Calculated properties

Within RPBE//rev-vdW-DF2, the reaction N2* → 2 N* on Mo/N-terminated β-Mo2N(001) (remark: not checked against measurements) is found to have a ΔEr (each adsorbed species calculated separately) of -1.05 eV.

the reaction cyclo[CH(CH2CH3)CH2CH2CH2CH2]* → cyclo[C(CH2CH3)CH2CH2CH2CH2]* + H* on Rh(211) was studied in r²SCAN+rVV10//rev-vdW-DF2 (remark: not checked against measurements; the slab's lower magnetic state isn't used), where its ΔEr (each adsorbed species calculated separately) equals -0.39 eV.

The reaction O-H* + Mo(cht)(CO)3 → O-Mo(CO)3(cht·H)* (Mo(cht)(CO)3 = tricarbonyl(cycloheptatriene)molybdenum) at a full inhibitor layer of trimethoxy(propyl)silane (bound by Si(nPr)(OMe)3 + H* → SiC5H13O2* + CH4O; 2.8 per nm²), less one molecule per cell, on a-SiO2 (4.1 OH/nm²) (supercell area of 1.45 nm²) was studied in optB88-vdW//r²SCAN+rVV10 (remark: not checked against measurements; one patch of a glass that a learned potential made; the slab has a lower form), where its energy change of reaction from isolated reactants to adsorbed products equals -0.66 eV.

surface decomposition of SiH2Br2* to SiH2Br* + Br* on the Si termination of TaSi2(10-12) was studied in RPBE//rev-vdW-DF2 (remark: not checked against measurements), where its ΔEr (each adsorbed species calculated separately) equals -0.66 eV.